At the r2SCAN+U+rVV10 level, AgVI4 (space group C2/m) shows a formation energy of -0.5 eV atom⁻¹.
According to DFT-r2SCAN, ZrCoRhIn (space group F-43m) has a formation energy of -0.6 eV atom⁻¹.
At the DFT-r2SCAN level, K4Os2O9 (space group C2) shows a formation energy of -1.5 eV atom⁻¹.
At the DFT-r2SCAN level, SrRhAs2 (space group Cmcm) shows a formation energy of -0.9 eV atom⁻¹.
According to DFT-r2SCAN, La3Cu3Al8 (space group Immm) has a formation energy of -0.4 eV atom⁻¹.
At the DFT-r2SCAN level, Zr2Co5B4 (space group Fmmm) shows a formation energy of -0.5 eV atom⁻¹.
According to DFT-r2SCAN, SrLaSn6 (space group P4/mmm) has a formation energy of -0.5 eV atom⁻¹.
At the DFT-r2SCAN level, Li5MnH8 (space group Cmmm) shows a formation energy of -0.3 eV atom⁻¹.
At the DFT-r2SCAN level, La2Pt4ZnGe3 (space group P-4m2) shows a formation energy of -1.0 eV atom⁻¹.
At the r2SCAN+rVV10 level, C6H5F (space group P43212) shows a formation energy of -0.2 eV atom⁻¹.
According to r2SCAN+rVV10, TaSeBr (space group C2/m) has a formation energy of -1.0 eV atom⁻¹.
At the DFT-r2SCAN level, ScRuSb2 (space group P4/nmm) shows a formation energy of -0.6 eV atom⁻¹.
At the DFT-r2SCAN level, Ca2Pt3AgSn4 (space group P-4m2) shows a formation energy of -0.7 eV atom⁻¹.
At the r2SCAN+U level, Li2Ni(CO3)2 (space group P2_1/c) shows a formation energy of -1.8 eV atom⁻¹.
At the r2SCAN+U level, NiCoP2O7 (space group C2) shows a formation energy of -2.1 eV atom⁻¹.
According to DFT-r2SCAN, La6Ru2Pd (space group C2/m) has a formation energy of -0.4 eV atom⁻¹.
At the DFT-r2SCAN level, Nb4ZnC2P (space group P-6m2) shows a formation energy of -0.7 eV atom⁻¹.
At the r2SCAN+rVV10 level, C8H14O2N2 (space group P-1) shows a formation energy of -0.3 eV atom⁻¹.
At the DFT-r2SCAN level, La2Pd3Zn2 (space group Cmcm) shows a formation energy of -0.8 eV atom⁻¹.
According to DFT-r2SCAN, ScTi2SnN (space group P4/mmm) has a formation energy of -1.1 eV atom⁻¹.
According to DFT-r2SCAN, La6Ir2PtAu3 (space group C2/m) has a formation energy of -0.9 eV atom⁻¹.
According to r2SCAN+rVV10, KTlZnI4 (space group P2_1/m) has a formation energy of -1.0 eV atom⁻¹.
At the DFT-r2SCAN level, CaMg2MnS4 (space group I4/mmm) shows a formation energy of -1.7 eV atom⁻¹.
At the DFT-r2SCAN level, Hf6ZnSn2 (space group P-62m) shows a formation energy of -0.3 eV atom⁻¹.
At the DFT-r2SCAN level, BaRhIn3 (space group Cmmm) shows a formation energy of -0.5 eV atom⁻¹.
At the r2SCAN+rVV10 level, C10H18Cu3N4O16P4 (space group P-1) shows a formation energy of -0.8 eV atom⁻¹.
According to DFT-r2SCAN, CuAgAu14 (space group Amm2) has a formation energy of 0.0 eV atom⁻¹.
According to DFT-r2SCAN, La8Ge5Sb (space group I-4) has a formation energy of -1.0 eV atom⁻¹.
At the DFT-r2SCAN level, YRhIrB2 (space group I-4m2) shows a formation energy of -0.8 eV atom⁻¹.
According to DFT-r2SCAN, SrZnSi (space group P6_3/mmc) has a formation energy of -0.5 eV atom⁻¹.
According to DFT-r2SCAN, MnSbS2Cl (space group C2/m) has a formation energy of -0.9 eV atom⁻¹.
At the r2SCAN+rVV10 level, LiH2Cl (space group Amm2) shows a formation energy of -1.0 eV atom⁻¹.